* GaB4P5 [Cm]: PBE+D3(BJ) (remark: doubtful) direction-averaged hole mass mh (harmonic mean) 0.313 mₑ
* SnSrTi2O6 [Amm2]: TPSS direction-averaged hole mass mh (harmonic mean) 1.525 mₑ
* In4TeSe2S [Fmm2]: LAK direction-averaged hole mass mh (harmonic mean) 0.372 mₑ
* Li2AsPS6 [Cm], (100) in-plane biaxial strain of +2%: GGA-PBE (remark: doubtful) direction-averaged hole mass mh (harmonic mean) 1.081 mₑ